| compound | symmetry | method | remark | formation energy [eV/atom] |
|---|---|---|---|---|
| KOsOCl4 | C2/m | r²SCAN+D3(BJ) | - | -1.26 |
| Y2HfO5 | Cmcm | PBEsol | - | -3.67 |
| Fe4Co4Si3Ge | Pm | vdW-DF-cx | doubtful: it includes the strain energy of another functional's geometry | -0.33 |
| Hf4C3N | P4/mmm | SOGGA | doubtful: it includes the strain energy of another functional's geometry | -1.29 |
| Ba3ZrFe2O9 | P-3m1 | GAM | doubtful: it includes the strain energy of another functional's geometry | -1.96 |
| SnCd2HgS4 | I-4 | PBEsol | - | -0.39 |
| MoCr | Pm-3m | r2SCAN | - | 0.18 |
| LaCu2GaGe | P4/nmm | HSE06 | doubtful: it includes the strain energy of another functional's geometry | -0.58 |
| Cu2ZnIn2Se4S | Cm | r²SCAN+D4 | doubtful: it includes the strain energy of another functional's geometry | -0.62 |
| RbLiBr2 | Immm | PET-OMAD-S (machine-learned potential) | - | -1.74 |
| Mg3BeCd2Se6 | P1 | SCAN | doubtful: it includes the strain energy of another functional's geometry | -1.08 |
| Ag7Cu2 | C2/m | BEEF-vdW | doubtful: it includes the strain energy of another functional's geometry | 0.07 |
| Hf3Ti2Se10 | C2/m | r²SCAN+D3(BJ)-ATM | doubtful: it includes the strain energy of another functional's geometry | -1.44 |
| In3Ga5Al2P6As4 | C2 | HSE06 | - | -0.46 |
| TaIrCu2Ni2 | Imm2 | MS-PBEl | - | -0.20 |
| Mg3Si2 | P4/mbm | PBEsol | - | -0.08 |
| Fe3Pd2 | P4/mmm | PET-OMat-S (machine-learned potential) | - | -0.02 |
| Ba2In5Ga3 | P-4m2 | LDA | doubtful: it includes the strain energy of another functional's geometry | -0.43 |
| Mg5InGa2 | C222 | r²SCAN+D3(BJ) | doubtful: it includes the strain energy of another functional's geometry | -0.08 |
| Ba2LiAg3In3Ge | P-4m2 | PET-OMat-S (machine-learned potential) | doubtful: it relaxed to a cell whose proportions differ from the given one's by over 8% | -0.28 |
| SnAu2F8 | P-1 | HSE06+D3(BJ) | doubtful: it includes the strain energy of another functional's geometry | -1.54 |
| TaPtSe3Te | Cm | r²SCAN+SOC | doubtful: it includes the strain energy of another functional's geometry | -0.52 |
| RbHg | P-1 | PET-MAD-S 1.6 (machine-learned potential) | - | -0.22 |
| MgPbSnSe3 | P3m1 | revTPSS | doubtful: it includes the strain energy of another functional's geometry | -0.77 |